DFT results

Formula	Symmetry	Case	Functional	Remark	Result
Ba2SrW2O9	R-3m, No. 166	-	DFT-LDA	-	volume 13 Å³/atom
PdCo8	I4/mmm	-	r²SCAN	-	calculated band gap 0.0 eV
Al2B3N4Sb	Imm2	-	GGA-PBEsol	without LO-TO splitting	top optical phonon 962 cm-1
NbPd4	I4/m, No. 87	-1% biaxial strain in the (001) plane	r²SCAN	-	strain normal to the (001) plane 1.350 %
BaCdOSe	P63mc	+1.5% biaxial strain in the (0001) plane, other dimensions held	HSE	-	calculated band gap 2.5 eV
TiSi3C4	P-4m2, No. 115	at 4 GPa	r²SCAN	-	lowest optical phonon at the zone centre (negative if imaginary) 186.2 cm⁻¹; mean lattice thermal conductivity at 300 K 139.4 W/(m K); lattice thermal conductivity across the c axis at 300 K 175.1 W/(m K); lattice thermal conductivity along the c axis at 300 K 68.00 W/(m K); mean lattice thermal conductivity at 300 K with a single isotope of each element 157.8 W/(m K)
Ti2TaGe3	P2/m, No. 10	-	GGA-PBEsol	-	density of states within about 0.2 eV of the Fermi level 0.728 states/eV per atom; Drude plasma energy (mean over directions) 5.158 eV; resistivity times mean free path, ρλ (mean over directions) 9.249 10⁻¹⁶ Ω m²
MgZn2Ga3	Cmmm, No. 65	-	GGA-PBEsol	-	density of states within about 0.2 eV of the Fermi level 0.346 states/eV per atom